DFT results

Crystal & Symmetry & Method & Result \\
\hline
ordered InP₀.₅As₀.₅ & P4̄m2 & GFN1-xTB (tight binding) & modulus of rigidity (Hill average) 18.89 GPa; polycrystalline Young's modulus (Hill) 51.32 GPa; elastic tensor component C11 90.83 GPa; elastic tensor component C12 39.17 GPa; elastic tensor component C13 51.42 GPa; elastic tensor component C33 77.10 GPa \\
CdZnSc4O8 & F-43m & DFT-PBEsol & modulus of rigidity (Hill average) 64.23 GPa; polycrystalline Young's modulus (Hill) 169.5 GPa; elastic tensor component C11 218.9 GPa; elastic tensor component C12 125.4 GPa; elastic tensor component C44 79.44 GPa \\